amorphous B63Ca37 oxynitride with 24% N | r2SCAN with HSE06's shift (remark: a learned potential made the glass) | theoretical optical band gap E<sub>g</sub> from the Tauc plot 4.91 eV | refractive index at 633 nm 1.724
amorphous Al30Hf26Y25Sr19 oxide | r2SCAN with HSE06's shift (remark: a learned potential made the glass) | theoretical optical band gap E<sub>g</sub> from the Tauc plot 5.56 eV | refractive index at 633 nm 1.861
amorphous Ta69Ti17W8Bi6 oxide | r2SCAN with HSE06's shift (remark: a learned potential made the glass) | theoretical optical band gap E<sub>g</sub> from the Tauc plot 4.24 eV | refractive index at 633 nm 2.184
a-Si<sub>0.69</sub>B<sub>0.24</sub>Al<sub>0.07</sub>O<sub>1.845</sub> | r2SCAN with HSE06's shift (remark: a learned potential made the glass) | theoretical optical band gap E<sub>g</sub> from the Tauc plot 7.81 eV | refractive index at 633 nm 1.481
a-Hf<sub>0.54</sub>Zr<sub>0.32</sub>La<sub>0.14</sub>O<sub>1.93</sub> | r2SCAN with HSE06's shift (remark: a learned potential made the glass) | theoretical optical band gap E<sub>g</sub> from the Tauc plot 5.29 eV | refractive index at 633 nm 2.100
amorphous In51Si27Ge22 oxide | r2SCAN with HSE06's shift (remark: a learned potential made the glass) | theoretical optical band gap E<sub>g</sub> from the Tauc plot 3.20 eV | refractive index at 633 nm 1.853
a-HfAlZrO<sub>x</sub>N<sub>y</sub> (Hf:Al:Zr = 68:18:14, O:N = 82:18) | r2SCAN with HSE06's shift (remark: a learned potential made the glass) | theoretical optical band gap E<sub>g</sub> from the Tauc plot 4.23 eV | refractive index at 633 nm 2.196
a-Ti<sub>0.63</sub>La<sub>0.37</sub>O<sub>1.815</sub> | r2SCAN with HSE06's shift (remark: a learned potential made the glass) | theoretical optical band gap E<sub>g</sub> from the Tauc plot 4.30 eV | refractive index at 633 nm 2.221